Calculated properties

| crystal | space group | case | functional | remark | result |
|---|---|---|---|---|---|
| Mg-Hf co-doped wurtzite AlN with 16.7% Mg and 16.7% Hf on the cation sites | - | film orientation (0001), +3% biaxial strain, Al32Mg8Hf8N48 simulation cell, one quasi-random structure | r2SCAN+rVV10 | - | effective coordination number of Al 3.9; mean bond length of Al 1.922 Å; effective coordination number of Mg 4.0; mean bond length of Mg 2.092 Å; effective coordination number of Hf 4.1; mean bond length of Hf 2.071 Å |
| amorphous mixed oxide of indium, gallium and zinc in the atomic proportions 1:1:4 | - | O atom (bonded to 2 Ga and 1 Zn; 2.81 Å from the defect) at interstitial H (charge -1; as H on metal; nearest metals Ga at 1.5 Å, In at 2.3 Å, Zn at 2.5 Å, Zn at 2.5 Å and Zn at 3.1 Å) | HSE06 on r2SCAN geometries | such values missed their lab check; a learned potential made the glass; usually not the lowest form at this charge; includes a lasting rearrangement of the glass | quadrupole coupling C_Q of ¹⁷O 5.05 MHz |
| dissociative electron attachment to gas-phase TaOCl yielding Cl⁻ and TaO | - | - | ωB97M-V//ωB97X-D3(BJ) | not checked against measurements; a ground state's spin is unsure; spin-contaminated; lacks the spin-orbit correction | thermochemical threshold energy at 0 K 0.87 eV |
| monoclinic HfO2 | P2_1/c, #14 | tantalum in an interstitial position, charge 0, spin 1/2, about C1 symmetry, nucleus: Hf with 7 O at 2.03 to 2.26 Å, 5.19 Å from the atom with the most spin | DD-PBE0 on HSE06 geometries | - | net spin on the atom (in its Voronoi cell) 0.006 electrons |
| Mn substituting for Ni at the Σ3 (111)[1-10] symmetric tilt grain boundary in CsCl-type NiAl | - | 3.52 solute atoms/nm² | GGA-PBEsol | - | magnetic moment of the Mn solute 2.30 μB |
| free pair of neutral niobium and cesium atoms | - | different orbitals for different spins, lowest state found | scalar-relativistic r2SCAN | - | expectation value of S² (2.4 Å apart) 12; expectation value of S² (2.6 Å apart) 12; expectation value of S² (2.8 Å apart) 12 |
| Ti interstitial within a freestanding 2H-MoS2 monolayer | - | - | HSE06 | the same atoms are lower as another defect; not checked against measurements | binding energy of the free neutral atom to the sheet (positive if bound) 0.66 eV |
| bare (0001) face of ruthenium | - | inhibitor layer of benzoic acid (bound by PhCOOH → C7H5O2* + ½ H2), surface cell area 1.57 nm² | r2SCAN+rVV10 | this method missed its lab check on layers' densities and losses | saturation coverage (until sites run out or further molecules gain over 2.0 eV less than the first) 1.9 molecules per nm² |
| fluorinated monoclinic ZrO2(-111), with 18.0 F per nm² | - | reaction Zr(CH3)2* + 2 F* → Zr vacancy + ZrF2(CH3)2(g) at a top Zr atom (originally bonded to already come out onto the surface, 6.4 Å from its site, and has 6 F), in a rebuilt form of the surface, 1.33 nm² cell | r2SCAN+rVV10 | not checked against measurements; includes a rearrangement of the surface; the surface has many rebuilt forms, and lower ones may exist; the surface is metastable, as it has a lower form | desorption energy of the etch product 2.26 eV |
| interstitial O at the 180° domain wall on (010) in polar orthorhombic (Pca21) Hf0.5Zr0.5O2 | - | sign change of the tetragonal order parameter at a locally Pbca wall, polar sheets in register, layer-by-layer cation order along c, charge -2 defect at (x, y, z) = (0, 0, 0.5) of the nonpolar parent cell, one every 53 Å² of wall | r2SCAN on r2SCAN+rVV10 geometries | not checked against measurements; the defect partly reverses its neighbours; the defect changes its form as the wall passes; a layer can be half reversed, so the wall's places are only nominal; the extra O can hold its layer partly reversed; uncorrected for its images' field, which can attract the wall | binding energy to the wall (positive if they attract) 0.022 eV |
| InMe3 adsorbed on β-Si3N4(0001) with 6.0 NH2 and 6.0 NH per nm² | - | coverage 0.67 per nm², intact | rev-vdW-DF2//r2SCAN+rVV10 | not checked against measurements | adsorption energy (negative if bound) -0.88 eV |
| the gas-phase dissociative electron attachment e⁻ + SiF3(NH3) → SiF2(NH3) + F⁻ | - | - | PBE0-D3(BJ)//ωB97X-D3(BJ) | not checked against measurements | thermochemical threshold energy at 0 K 1.05 eV |
| amorphous Ga-Zn mixed oxide with a molar Ga-to-Zn ratio of 1:5 | - | H atom (neighbours Zn at 1.71 Å (which has 4 O), Zn at 1.75 Å (3 O); nearest O at 2.42 and 2.52 Å) at interstitial H (charge 0; as H on metal; nearest metals Zn at 1.7 Å, Zn at 1.7 Å, Zn at 2.4 Å, Ga at 3.0 Å and Ga at 3.3 Å) | LAK on r2SCAN geometries | a learned potential made the glass; this form is never the stable one in HSE06 | isotropic ¹H hyperfine coupling 553 MHz; principal ¹H hyperfine value (smallest in size) 551 MHz; principal ¹H hyperfine value (middle in size) 552 MHz; principal ¹H hyperfine value (largest in size) 556 MHz |
| Si0.5Ge0.5(100)-(2×1), with one H on each dimer atom | - | band of the Ge-H stretch of GeH bonded to two Ge and Si (one mode per cell), 1.2 nm² cell | GGA-PBEsol | not checked against measurements; one random arrangement of the alloy | infrared intensity (per cell, field normal to the surface) 10 km/mol |
| Si3Ge (P-4m2) with As on 2.08% of the Si sites (7.5×10²⁰ cm⁻³) | - | ordered alloy, periodic array of neutral dopants, site beside 2 Si and 2 Ge, at the undoped r2SCAN lattice, site symmetry mm2, no spin-orbit coupling | HSE06 on r2SCAN geometries | this method missed its lab check; another form is close in energy, and other methods may prefer it; the sampled k-points may miss some valleys | Fermi level above the valence band edge 1.265 eV; optical effective mass of the electrons 0.436 m_e; unscreened plasma energy 1.54 eV |
| the reaction cyclo[CCHCHCHCHCH]* → CHCHCHCHCHC* on N/Ti-terminated TiN(100) | - | - | rev-vdW-DF2 | this method missed its lab check | activation barrier from the adsorbed reactant 2.14 eV |
| methyl-functionalized amorphous SiO2 (model of SiOCH) with 2.8 Si-CH3/nm² and 1.4 OH/nm² | - | reaction OH* + FC6H4NH2 → C6H5FN* + H2O, 1.45 nm² periodic slab, gas held at 10 Pa | transition-state theory on optB88-vdW//r2SCAN+rVV10 | r2SCAN+rVV10 missed its lab check on sticking probabilities; one patch of a glass that a learned potential made; the slab may have a lower form; with estimated vibrations | log10 of the net rate per site in s⁻¹, ignoring competing reactions (150 °C) -10.2; log10 of the net rate per site in s⁻¹, ignoring competing reactions (250 °C) -8.5; log10 of the net rate per site in s⁻¹, ignoring competing reactions (350 °C) -7.4; log10 of the net rate per site in s⁻¹, ignoring competing reactions (450 °C) -6.6 |
| glassy InGaZnO4 | - | Zn atom (neighbours O at 1.97, 1.99, 2.06 and 2.19 Å; H at 1.68 Å; nearest metal Zn at 2.75 Å; 1.68 Å from the defect) at interstitial H (charge -1; as H on metal; nearest metals Zn at 1.7 Å, Zn at 1.8 Å, In at 2.2 Å, Zn at 2.5 Å and In at 3.2 Å) | HSE06 ΔSCF on r2SCAN geometries | not checked against measurements; a learned potential made the glass; usually not the lowest form at this charge; without the cell's charged background, about 0.2 eV higher per unit of positive charge | core-level Zn 2p binding-energy shift (relative to its element's mean in the defect-free film) 0.12 eV |
| CNH adsorbed on Si-terminated MnP-type RhSi(011) (axes b < a < c) | - | - | optB88-vdW//rev-vdW-DF2 | the same calculation in rev-vdW-DF2 missed its lab check | formation energy (against CH4(g), NH3(g) and H2(g)) 2.16 eV |
| EI fragmentation ReF + e⁻ → F⁺ + Re + 2e⁻ in the gas phase | - | - | B2GP-PLYP-D3(BJ)//ωB97X-D3(BJ) | not checked against measurements; includes a large, rough spin-orbit shift; a ground state's spin is unsure | thermochemical threshold energy at 0 K 21.79 eV |
| Al-doped SiGe (F-43m, 3.7×10²⁰ cm⁻³, 1.56% of Ge sites substituted) | - | ordered alloy, neutral dopants in a periodic supercell, undoped r2SCAN lattice parameters, without SOC | LAK on r2SCAN geometries | the same calculation in HSE06 missed its lab check | optical effective mass of the holes 0.322 m_e; unscreened plasma energy 1.25 eV |
| aqueous cleavage of the Si-O bond of C6H18O3Si3 (SMILES C[Si]1(C)O[Si](C)(C)[O:2][Si:1](C)(C)O1, between its mapped atoms) by acid hydrolysis with H3O⁺ | - | associative pathway, 3 additional explicit waters, etchant concentration 1 mol/L | ωB97M-V/C-PCM//B3LYP-D4 | this method missed its lab check; the change with temperature is unreliable; probably too high, as the hydronium must stay beside the bond | log10 of the Eyring rate per bond in s⁻¹ (80 °C, 1 mol/L of etchant) -2.3; log10 of the Eyring rate per bond in s⁻¹ (160 °C, 1 mol/L of etchant) -1.2 |
| aqueous-phase reaction between HF and GeH3(GeH3) forming GeH2F(GeH3) and H2 | - | 1 molar in pure water, molecules treated as undissociated, explicit solvent omitted | DLPNO-CCSD(T)/CBS//B3LYP-D4 plus ωB97M-V/SMD solvation | checked against only a few measurements; the continuum hydrates HF too weakly | Gibbs energy of reaction at 25 °C -22.3 kJ/mol |
| amorphous In-Ga-Zn oxide (In:Ga:Zn = 1:2:1) | - | Zn atom (neighbours O at 1.84, 1.91 and 1.99 Å; nearest metal Ga at 2.73 Å; 2.0 Å from the defect) at an O vacancy (charge +1; the missing O was bonded to 1 In, 1 Ga and 1 Zn; nearest metals In at 1.9 Å, Zn at 2.0 Å, Ga at 2.6 Å, Ga at 3.7 Å and Ga at 3.9 Å) | LAK on r2SCAN geometries | not checked against measurements; a learned potential made the glass; the isotropic part lacks core polarization; this form is never the stable one in HSE06 | isotropic ⁶⁷Zn hyperfine coupling -29.7 MHz; principal ⁶⁷Zn hyperfine value (smallest in size) -23.6 MHz; principal ⁶⁷Zn hyperfine value (middle in size) -27.8 MHz; principal ⁶⁷Zn hyperfine value (largest in size) -37.9 MHz |